With r2SCAN meta-GGA, we obtain for triclinic SnCdGeAsP (P1) a mean atomic volume of 24.1 A^3/atom. Calculations on monoclinic ordered Hf$_{1.5}$Zr$_{0.5}$N (C2/m) with r2SCAN meta-GGA yield a mean atomic volume of 15.7 A^3/atom.